Q: What does a learned potential, quasi-harmonic to first order, on a structure that the potential relaxed and DFT didn't give for Mg₆Ni₁₆As₇ (space group Fm3̄m)?
A: The α_c (300 K, MLIP) is 14.8 10⁻⁶/K.

Q: What does a learned potential, quasi-harmonic to first order, on a structure that the potential relaxed and DFT didn't give for NiMn5N5 (space group P4/mmm)?
A: The α_c (300 K, MLIP) is 9.0 10⁻⁶/K.